Y4SbBi3 (P2/c), Te on the Bi site (TeBi) (site 3 of 3), 16.7% Te
functional: optB86b-vdW
mean density of states in a window of roughly ±0.4 eV centred on EF: 0.231 states/eV per atom